DFT results

alpha-aluminium oxide (R-3c), substitutional C on the O site next to substitutional N on the O site (CO–NO), charge +2, spin 1/2, about C1 symmetry, nucleus: Al with 5 O at 1.84 to 1.99 Å and 1 C at 2.15 Å, 2.15 Å from the atom with the most spin / r2SCAN on HSE06 geometries (remark: the isotropic part lacks core polarization) / isotropic component of the aluminum-27 hyperfine interaction 28.7 MHz / ²⁷Al dipolar hyperfine coupling b (A∥ = a_iso + 2b) 6.16 MHz